Simulation summary

Formula  Case  Functional  Remark  Result
Sn at the Σ17 (530)/[001] STGB of body-centered cubic Mo  substituting on the most compressed Mo site, one solute atom per 0.87 nm²  r2SCAN  this method missed its lab check  solute binding energy relative to a substitutional site in bulk Mo, negative if bound -0.04 eV
Cl at the Mo/TaN coincidence phase boundary, (110) plane of Mo against the N-terminated (0001) plane of WC-type TaN  one solute atom per 1.05 nm², matched at 15:14 surface cells, rotated by 0.4°, TaN strained by 1.4% and -0.7%  r2SCAN  not checked against measurements; an idealized interface, with no sites tried inside the TaN  segregation energy at the most stable site, relative to a substitutional site in bulk Mo (negative = favorable segregation) -1.51 eV
S at the coincidence interface of Mo(110) with Ti-terminated TiN(111)  substituting on the most open Mo site, one solute atom per 0.98 nm², matched at 14:13 surface cells, rotated by 0.8°, TiN strained by 0.2% and -2.7%  r2SCAN  not checked against measurements; an idealized interface, with no sites tried inside the TiN  solute binding energy relative to a substitutional site in bulk Mo, negative if bound -1.46 eV